hybrid DFT (HSE06) predicts that tetragonal I5In4Rb (I4/m) has a heat of formation of -0.80 eV per atom. hybrid DFT (HSE06) gives tetragonal BGaLi2S4 (I-4) a heat of formation of -1.01 eV per atom. DFT-PBEsol predicts that Ti2Cu3Ag (P-6m2) has a heat of formation of -0.06 eV per atom. SCAN gives Nb3W3Ge2Si (P-62m) (remark: doubtful: it includes the strain energy of another functional's geometry) a heat of formation of -0.36 eV per atom.